Computed values

We ran r²SCAN+rVV10 on the band of the bend of OH bonded to Si (the lower in wavenumber of 2 such; one mode per cell) at the reacting site after the step Hf-O-H* + InMe3 → Hf-O-InMe2* + CH4 (earlier: HfCl4 binds at O-H and loses Cl as HCl, then H2O replaces the grafted group's Cl with OH, releasing HCl (three times)) on hydroxylated α-cristobalite SiO2(101) (single silanols, 4.9 OH/nm²) (1.6 nm² cell) (remark: such values missed their lab check in r2SCAN+rVV10; the product may have lower forms) and found that its ω_harm is 1032 cm⁻¹. When an O atom (bonded to 1 In and 2 Ga; 2.58 Å from the defect) at interstitial H (charge -1; as a hydroxyl; nearest metals In at 2.4 Å, Ga at 2.5 Å, Ga at 2.7 Å, In at 2.8 Å and In at 2.8 Å) in amorphous InGaZnO_x (In/Ga/Zn molar ratio 1/4/1) is calculated with HSE06 on r²SCAN geometries (remark: such values missed their lab check; a learned potential made the glass; metals trap two of the electrons, and in HSE06 such forms are almost never as stable as charge +1; includes a lasting rearrangement of the glass), the C_Q(¹⁷O) is 5.64 MHz. When P at the In site near the interface of pseudomorphic In0.5Ga0.5As on an InP(001) substrate (1.0 Å into the InP from interface 1, at a site bonded to 2 As + 2 P) is calculated with hybrid DFT (HSE06) (remark: one site in one model), the net spin moment, q = -1 is 1 Bohr magnetons, the d_min of the P atom (bond to P, q = -1) is 2.244 Å, the net atomic charge on the P atom from IAO population analysis, charge state -1 is -0.01 e and the largest atomic Hirshfeld spin population, on P, charge state -1 is 0.31 Bohr magnetons. We ran ωB97X-D3(BJ) on the transition state of the gas-phase ligand exchange Ru(Me-amd)2(CO)2 + BCl3 → Ru(Me-amd)Cl(CO)2 + BCl2N(C(CH3)(NCH3))(CH3) (singlet path, step 2 of 2; Me-amd: N,N'-dimethylacetamidinate) and found that its ruthenium–nitrogen distance for the bond that the reaction cleaves is 2.28 Å, its Ru-N Mayer bond order (bond broken by the reaction) is 0.23, its boron–chlorine distance for the bond that the reaction cleaves is 3.86 Å, its B-Cl Mayer bond order (bond broken by the reaction) is 0.00, its Ru–Cl separation for the bond created by the reaction is 2.36 Å and its MBO of the Ru–Cl bond that forms in the reaction is 0.92. We ran r²SCAN molecular dynamics on the recoil ejection of Hf from the surface of (-111) surface of monoclinic HfO2, hydroxylated with 2.3 terminal and 2.3 bridging OH groups per nm², after exchange of OH for Br at 0.8 per nm² (kick along the outward normal to the Hf atom, which has 6 Hf-O and 1 Hf-Br bonds to the surface and lies 2.12 Å below the highest atom, 1.31 nm² cell at 0 K, one trajectory after a recoil of 22.12 eV, the departing fragment being the kicked atoms with any ligands that hung on them, less any that have broken away) and found that its kinetic energy of the departing fragment along the surface normal at t = 147.75 fs is 0.29 eV, its kinetic energy of the departing fragment along the surface normal at t = 203.33 fs is 0.84 eV and its kinetic energy of the departing fragment along the surface normal at t = 245.93 fs is 1.93 eV. We ran PW6B95-D3(BJ)//ωB97X-D3(BJ) on the product complex of the gas-phase ligand exchange Ir(Me-amd)(CO)2 + Al(CH3)3 → Ir(CH3)(CO)2 + Al(Me-amd)(CH3)2 (singlet; Me-amd: N,N'-dimethylacetamidinate) (remark: not checked against measurements) and found that its 298 K enthalpy referenced to the isolated reactants is -166.7 kJ/mol. When Si on Al's site next to Si on Al's site in theta-Al2O3 (space group C2/m) (charge -1, spin 1/2, on the Al site with 4 O at a mean 1.77 Å and the Al site with 6 O at a mean 1.93 Å, about Cs symmetry, nucleus: O with 4 Al at 1.82 to 2.00 Å, 3.71 Å from the atom with the most spin, mean of 2 alike) is calculated with r²SCAN on HSE06 geometries (remark: this charge is never the stable one; in a test radical the isotropic part was over 25% off the all-electron value), the isotropic hyperfine interaction with the oxygen-17 nucleus is -33.8 MHz and the anisotropic part b of the ¹⁷O hyperfine interaction (A∥ = a_iso + 2b) is -3.59 MHz. We ran hybrid DFT (HSE06) on interstitial H near the amorphous Al2O3/β-Ga2O3(-201) interface (4.7 Å into the amorphous Al2O3 from interface 1, bonded to 1 O at charge +1, bonded to 2 Al at charge -1) (remark: one site in one model; a metastable level; this method missed its lab check; includes rebonding) and found that its vertical level above valence band of β-Ga2O3 (charge -1 to 0) is 1.06 eV, its lattice relaxation energy following the vertical -1 → 0 transition is 2.34 eV and its total mass-weighted displacement, 0/-1 is 5.3 amu^½ Å. When Ru on Ge's site in rutile GeO2 (space group P42/mnm) (net spin 3 μB at charge +1 and 2 μB at charge 0) is calculated with DFT (r2SCAN), the offset ΔQ of the potential energy curve minima for charge states +1 and 0 is 0.91 amu^½ Å and the largest single-atom relaxation between charge states +1 and 0 is 0.04 Å. When an O atom (neighbours Ga at 1.81 Å (which has 4 O), Zn at 1.94 Å (4 O), Zn at 2.02 Å (4 O), Zn at 2.21 Å (4 O)) in gallium zinc oxide (amorphous, 1 Ga per 2 Zn) (defect-free, quenched sample 4, 1 eV broadening, energy scale calibrated to ZnO's measured peak) is calculated with r²SCAN with half a core hole (remark: not checked against measurements; a learned potential made the glass), the σ_peak (O K-edge absorption, 1st of 3 peaks) is 1.06 Mb, the σ_peak (O K-edge, 2nd of 3 peaks) is 1.26 Mb and the O K-edge absorption cross section at the 3rd of 3 peaks is 0.83 Mb. When the reaction CH3CH* → CH3* + CH* on Al/Cu-terminated η2-CuAl(001) (axes b < c < a) is calculated with optB88-vdW//rev-vdW-DF2 (remark: not checked against measurements), the surface reaction energy ΔE, each adsorbate in its own cell is -0.02 eV. When Pt on Zr's site in monoclinic ZrO2 (space group P21/c) (net spin 0 μB at charge -2 and 1 μB at charge -3) is calculated with hybrid DFT (HSE06) (remark: one charge is never the lowest (negative U); such barriers missed their lab check, and real ones can be far lower), the classical electron capture barrier at charge -2 from the configuration coordinate diagram is 0.25 eV.